PBEsol on HSE06 geometries gives the Mg-N pair (MgB–NB) in h-BN (P6_3/mmc) (at the measured lattice, charge +2, spin 1/2, about C1 symmetry) a N↑ − N↓ summed over all B atoms of 0.05 electrons, a N↑ − N↓ summed over all Mg atoms of 0.00 electrons and a N↑ − N↓ summed over all N atoms of 0.95 electrons.
PBEsol on HSE06 geometries gives B on Si's site next to Mg on Si's site in β-Si3N4 (P63/m) (charge 0, spin 1/2, about C1 symmetry) a N↑ − N↓ summed over all B atoms of 0.00 electrons, a N↑ − N↓ summed over all Mg atoms of 0.00 electrons, a N↑ − N↓ summed over all N atoms of 0.93 electrons and a N↑ − N↓ summed over all Si atoms of 0.06 electrons.